Calculated properties

transition-state theory on HSE06-D3(BJ)//r²SCAN+rVV10 with a CCSD(T) cluster correction predicts that the reaction GeH4(g) + Cl* → H* + GeH3Cl(g) (exchange with a surface group; the two bonds swap partners) at a surface Ge atom on Cl-covered Ge(111) (1.25 nm² cell) (remark: not checked against measurements) has a log rate (base 10, s⁻¹ per free site) with the gas at 1 Torr as the initial state, at 300 °C of -14.8, a log rate (base 10, s⁻¹ per free site) with the gas at 1 Torr as the initial state, at 400 °C of -12.2, a log rate (base 10, s⁻¹ per free site) with the gas at 1 Torr as the initial state, at 500 °C of -10.3 and a log10 of the rate coefficient in s⁻¹ for crossing the barrier out of the adsorbed state at 300 °C of -7.5.
transition-state theory on HSE06-D3(BJ)//r²SCAN+rVV10 gives the etch step (*Si)SiF3 + HF(g) → *SiH + SiF4(g) (HF breaking the last Si-Si back bond; once the site has reacted with 2 F2) on (110)-oriented silicon in which every top surface atom carries one F atom (1.25 nm² cell) (remark: r2SCAN+rVV10 missed its lab check on barriers; a higher saddle may lie on the way; a lower path may exist) a log10 of the rate of passage through the TS in s⁻¹ per free site from the gas-phase reactant at 1 Torr and 25 °C of -26.0, a log10 of the rate of passage through the TS in s⁻¹ per free site from the gas-phase reactant at 1 Torr and 250 °C of -13.8, a log10 of the rate of passage through the TS in s⁻¹ per free site from the gas-phase reactant at 1 Torr and 600 °C of -7.2 and a common logarithm of the rate coefficient in s⁻¹ for crossing the barrier from the adsorbed state at 25 °C of -19.3.
transition-state theory on r²SCAN+rVV10 predicts that the reaction SiH4(g) → SiH3* + H* (dissociative adsorption; SiH3 goes to the Al atom and H to the N atom) at two top atoms that surface each other across a trough (bare Al and bare N) on bare AlN(10-10) surface (1.23 nm² cell) (remark: this method missed its lab check on barriers) has a log rate (base 10, s⁻¹ per free site) with the gas at 1 Torr as the initial state, at 1100 °C of 3.3, a log rate (base 10, s⁻¹ per free site) with the gas at 1 Torr as the initial state, at 1350 °C of 3.4, a log rate (base 10, s⁻¹ per free site) with the gas at 1 Torr as the initial state, at 1600 °C of 3.6, a log10 of the rate coefficient in s⁻¹ for crossing the barrier out of the adsorbed state at 1100 °C of 10.6, a log10 of the rate coefficient in s⁻¹ for crossing the barrier out of the adsorbed state at 1350 °C of 10.9 and a log10 of the rate coefficient in s⁻¹ for crossing the barrier out of the adsorbed state at 1600 °C of 11.1.
transition-state theory on rev-vdW-DF2//r²SCAN+rVV10 gives the reaction O-H* + SnI4 → O-SnI3* + HI (first ligand exchange) on hydroxylated β-Ga2O3(010) surface (5.8 terminal OH nm⁻², 5.8 bridging OH nm⁻²) (1.37 nm² cell) (remark: r2SCAN+rVV10 missed its lab check on barriers; a higher saddle may lie on the way; the products lie above the transition state) a log rate (base 10, s⁻¹ per free site) with the gas at 1 Torr as the initial state, at 200 °C of 2.7, a log rate (base 10, s⁻¹ per free site) with the gas at 1 Torr as the initial state, at 300 °C of 2.1, a log rate (base 10, s⁻¹ per free site) with the gas at 1 Torr as the initial state, at 400 °C of 1.8, a base-10 logarithm of the rate constant (s⁻¹) at 100 °C, with an intermediate as the initial state of 3.2, a base-10 logarithm of the rate constant (s⁻¹) at 200 °C, with an intermediate as the initial state of 5.3 and a base-10 logarithm of the rate constant (s⁻¹) at 300 °C, with an intermediate as the initial state of 6.7.
transition-state theory on ωB97M-V//r²SCAN+rVV10 with a CCSD(T) cluster correction gives the ligand transfer O* + SO2Cl2 → O-SO2Cl* + Cl*, which hands Cl to a top Si atom (originally bonded to 4 O) on amorphous SiO2 (1.4 free OH per nm²) (1.45 nm² cell) (remark: not checked against measurements; one patch of a glass that a learned potential made; the site is in a strained three-membered ring; the surface is metastable, as it has a lower form) a lg(r/s⁻¹) per free surface site at 150 °C, starting from the gas at a pressure of 1 Torr of -23.5, a lg(r/s⁻¹) per free surface site at 250 °C, starting from the gas at a pressure of 1 Torr of -18.9, a lg(r/s⁻¹) per free surface site at 350 °C, starting from the gas at a pressure of 1 Torr of -15.8, a log10 of the unimolecular rate constant in s⁻¹ at 150 °C, adsorbed state to transition state of -18.9, a log10 of the unimolecular rate constant in s⁻¹ at 250 °C, adsorbed state to transition state of -13.0 and a log10 of the unimolecular rate constant in s⁻¹ at 350 °C, adsorbed state to transition state of -8.9.
transition-state theory on ωB97M-V//r²SCAN+rVV10 gives the reaction SiHCl3(g) → SiHCl2* + Cl* (dissociative adsorption) at the two atoms of one dimer (bare Ge and bare Ge) on otherwise H-covered Si(001)-2×1 (2.36 nm² cell) (remark: r2SCAN+rVV10 missed its lab check on barriers) a log rate (base 10, s⁻¹ per free site) with the gas at 1 Torr as the initial state, at 400 °C of 0.9, a log rate (base 10, s⁻¹ per free site) with the gas at 1 Torr as the initial state, at 600 °C of 1.0, a log rate (base 10, s⁻¹ per free site) with the gas at 1 Torr as the initial state, at 800 °C of 1.1, a log rate (base 10, s⁻¹ per free site) with the gas at 1 Torr as the initial state, at 1000 °C of 1.2, a log10 of the rate coefficient in s⁻¹ for crossing the barrier out of the adsorbed state at 400 °C of 8.3 and a log10 of the rate coefficient in s⁻¹ for crossing the barrier out of the adsorbed state at 600 °C of 9.1.
transition-state theory on HSE06-D3(BJ)//r²SCAN+rVV10 gives the reaction N-GaMe2* + NH3 → N-GaMe(NH2)* + CH4 (co-reactant's ligand exchange; following N-H* + GaMe3 → N-GaMe2* + CH4; the grafted Ga is bonded to one N and one NH2 of the surface) on β-Si3N4(0001) with 6.0 NH2 and 6.0 NH per nm² (1.50 nm² cell) (remark: r2SCAN+rVV10 missed its lab check on barriers) a log rate (base 10, s⁻¹ per free site) with the gas at 1 Torr as the initial state, at 100 °C of -11.8, a log rate (base 10, s⁻¹ per free site) with the gas at 1 Torr as the initial state, at 200 °C of -8.4, a log rate (base 10, s⁻¹ per free site) with the gas at 1 Torr as the initial state, at 300 °C of -6.2, a log rate (base 10, s⁻¹ per free site) with the gas at 1 Torr as the initial state, at 400 °C of -4.6, a log10 of the rate coefficient in s⁻¹ for crossing the barrier out of the adsorbed state at 100 °C of -7.0 and a log10 of the rate coefficient in s⁻¹ for crossing the barrier out of the adsorbed state at 200 °C of -2.5.
transition-state theory on rev-vdW-DF2//r²SCAN+rVV10 gives the ligand transfer O* + COCl2 → O-COCl* + Cl*, which hands Cl to a top Mo atom (originally bonded to 6 O) on bare α-MoO3(010) (1.29 nm² cell) (remark: not checked against measurements; the slab may be too thin) a lg(r/s⁻¹) per free surface site at 150 °C, starting from the gas at a pressure of 1 Torr of -16.4, a lg(r/s⁻¹) per free surface site at 250 °C, starting from the gas at a pressure of 1 Torr of -13.1, a lg(r/s⁻¹) per free surface site at 350 °C, starting from the gas at a pressure of 1 Torr of -10.8, a log10 of the unimolecular rate constant in s⁻¹ at 150 °C, adsorbed state to transition state of -7.4, a log10 of the unimolecular rate constant in s⁻¹ at 250 °C, adsorbed state to transition state of -3.7 and a log10 of the unimolecular rate constant in s⁻¹ at 350 °C, adsorbed state to transition state of -1.2.
transition-state theory on HSE06-D3(BJ)//r²SCAN+rVV10 predicts that the reaction SiH2Cl2(g) → SiHCl2* + H* (dissociative adsorption) at the two atoms of one dimer (bare Si and bare Si) on clean Si0.25Ge0.75(001)-(2×1) (2.51 nm² cell) (remark: r2SCAN+rVV10 missed its lab check on barriers; one random arrangement of the alloy) has a log rate (base 10, s⁻¹ per free site) with the gas at 1 Torr as the initial state, at 300 °C of 3.8, a log rate (base 10, s⁻¹ per free site) with the gas at 1 Torr as the initial state, at 400 °C of 3.4, a log rate (base 10, s⁻¹ per free site) with the gas at 1 Torr as the initial state, at 500 °C of 3.2, a log10 of the rate coefficient in s⁻¹ for crossing the barrier out of the adsorbed state at 300 °C of 10.1, a log10 of the rate coefficient in s⁻¹ for crossing the barrier out of the adsorbed state at 400 °C of 10.4 and a log10 of the rate coefficient in s⁻¹ for crossing the barrier out of the adsorbed state at 500 °C of 10.6.
transition-state theory on RPBE//r²SCAN+rVV10 predicts that the etch step CH3Cl(g) → CH3 (on 1 O) + Cl (on 1 Hf) (CH3Cl breaking its C-Cl bond) on pristine amorphous HfO2 surface (1.19 nm² cell) (remark: not checked against measurements; one patch of a glass that a learned potential made) has a lg(r/s⁻¹) per free surface site at 250 °C, starting from the gas at a pressure of 1 Torr of -10.8, a lg(r/s⁻¹) per free surface site at 600 °C, starting from the gas at a pressure of 1 Torr of -5.7, a log10 of the unimolecular rate constant in s⁻¹ at 25 °C, adsorbed state to transition state of -13.3, a log10 of the unimolecular rate constant in s⁻¹ at 250 °C, adsorbed state to transition state of -2.3 and a log10 of the unimolecular rate constant in s⁻¹ at 600 °C, adsorbed state to transition state of 3.6.
transition-state theory on ωB97M-V//r²SCAN+rVV10 predicts that the ligand transfer Cl* + HCOOH → HCOO* + HCl, which hands HCOO to a top Mg atom (originally bonded to 5 Cl) on MgCl2(10-14) slab (1.56 nm² cell) (remark: r2SCAN+rVV10 missed its lab check on barriers; a lower path may exist; the products lie above the transition state) has a lg(r/s⁻¹) per free surface site at 150 °C, starting from the gas at a pressure of 1 Torr of 4.8, a lg(r/s⁻¹) per free surface site at 250 °C, starting from the gas at a pressure of 1 Torr of 4.1, a lg(r/s⁻¹) per free surface site at 350 °C, starting from the gas at a pressure of 1 Torr of 3.6, a log10 of the unimolecular rate constant in s⁻¹ at 150 °C, adsorbed state to transition state of 4.8, a log10 of the unimolecular rate constant in s⁻¹ at 250 °C, adsorbed state to transition state of 6.3 and a log10 of the unimolecular rate constant in s⁻¹ at 350 °C, adsorbed state to transition state of 7.4.
transition-state theory on HSE06-D3(BJ)//r²SCAN+rVV10 with a ωB97M-V cluster correction gives the reaction SiH2Cl2(g) → SiH2Cl* + Cl* (dissociative adsorption) at the two atoms of one dimer (bare Si and bare Si) on otherwise H-covered Si0.75Ge0.25(001)-2×1 (2.41 nm² cell) (remark: r2SCAN+rVV10 missed its lab check on barriers; one random arrangement of the alloy) a log rate (base 10, s⁻¹ per free site) with the gas at 1 Torr as the initial state, at 400 °C of 3.7, a log rate (base 10, s⁻¹ per free site) with the gas at 1 Torr as the initial state, at 600 °C of 3.2, a log rate (base 10, s⁻¹ per free site) with the gas at 1 Torr as the initial state, at 800 °C of 2.9, a log rate (base 10, s⁻¹ per free site) with the gas at 1 Torr as the initial state, at 1000 °C of 2.8, a log10 of the rate coefficient in s⁻¹ for crossing the barrier out of the adsorbed state at 400 °C of 11.0 and a log10 of the rate coefficient in s⁻¹ for crossing the barrier out of the adsorbed state at 600 °C of 11.2.
transition-state theory on RPBE//r²SCAN+rVV10 gives the reaction SiH4(g) → SiH3* + H* (dissociative adsorption; SiH3 goes to the P atom and H to the Ge atom) at the two atoms of one dimer (bare Ge and bare P) on clean germanium (001) surface with a 2×1 reconstruction (2.56 nm² cell) (remark: r2SCAN+rVV10 missed its lab check on barriers) a log rate (base 10, s⁻¹ per free site) with the gas at 1 Torr as the initial state, at 300 °C of -2.5, a log rate (base 10, s⁻¹ per free site) with the gas at 1 Torr as the initial state, at 400 °C of -1.7 and a log rate (base 10, s⁻¹ per free site) with the gas at 1 Torr as the initial state, at 500 °C of -1.1.
transition-state theory on HSE06-D3(BJ)//r²SCAN+rVV10 with a CCSD(T) cluster correction predicts that the reaction NH2(g) + H* → NH3(g) (abstraction by a radical) at a surface Si atom on (0001) face of 4H-SiC terminated by hydrogen (0.98 nm² cell) (remark: r2SCAN+rVV10 missed its lab check on barriers) has a lg(r/s⁻¹) per vacant site for reaction from the gas phase at 1100 °C and 1 Torr of 3.7, a lg(r/s⁻¹) per vacant site for reaction from the gas phase at 1350 °C and 1 Torr of 3.9 and a lg(r/s⁻¹) per vacant site for reaction from the gas phase at 1600 °C and 1 Torr of 4.0.
transition-state theory on RPBE//r²SCAN+rVV10 gives the reaction PH3(g) → PH2* + H* (dissociative adsorption; PH2 goes to the Ga atom and H to the As atom) at two bonded surface atoms (bare Ga and bare As) on bare Al0.5Ga0.5As(110) surface (1.36 nm² cell) (remark: r2SCAN+rVV10 missed its lab check on barriers; one random arrangement of the alloy) a log rate (base 10, s⁻¹ per free site) with the gas at 1 Torr as the initial state, at 400 °C of -6.3, a log rate (base 10, s⁻¹ per free site) with the gas at 1 Torr as the initial state, at 550 °C of -4.7 and a log rate (base 10, s⁻¹ per free site) with the gas at 1 Torr as the initial state, at 700 °C of -3.5.
transition-state theory on RPBE//r²SCAN+rVV10 predicts that the etch step SF6(g) → 3 F (each on 1 Re) + SF3 (near the surface, with no covalent bond to it), where the SF3 is held as a cation (SF6 breaking its S-F bond) on pristine Re(0001) surface (1.05 nm² cell) (remark: not checked against measurements) has a lg(r/s⁻¹) per free surface site at 250 °C, starting from the gas at a pressure of 1 Torr of -2.2 and a lg(r/s⁻¹) per free surface site at 600 °C, starting from the gas at a pressure of 1 Torr of 0.3.